DFT results

1. slab model of the tetragonal Hf0.5Zr0.5O2 (110) surface (P42/nmc, free-standing, 6 cation layers), hkl for a 3.6 × 3.6 × 5.2 Å cell, Hf/Zr planes alternating, +2 O (peroxide) per face per 26 Å²: r2SCAN on r2SCAN+rVV10 geometries (remark: not checked against measurements; the bare film is only metastable; it may have no barrier to the lower form; only metastable) surface peroxide formation energy E_f per extra O atom (bare slab reference, O2 reservoir, negative if favorable) -0.027 eV
2. vacuum-separated ZrO2 (101) slab containing 8 cation planes and constructed from the non-centrosymmetric orthorhombic structure (space group Pca2_1), polar direction c, surface excess of 3 O per 37 Å² on each side, as peroxo species: one-shot HSE06 on r2SCAN+rVV10 orbitals and geometries (remark: not checked against measurements; includes the effect of the field from its faces' net charge; the bare film is only metastable) surface peroxide formation energy E_f per extra O atom (bare slab reference, O2 reservoir, negative if favorable) 0.394 eV
3. a free-standing (101) film of 8 cation layers cut from polar orthorhombic (Pca21) HfO2, polar axis c, 1×2 cell, with 1 × (F⁻ added on the positive face and O replaced by F on the negative face) per 73 Å² cell: r2SCAN+rVV10 (remark: not checked against measurements; includes the effect of the field from its faces' net charge; the bare film is only metastable) ΔE_rxn per surface charge pair for bare slab + HF → modified slab + H2O -5.072 eV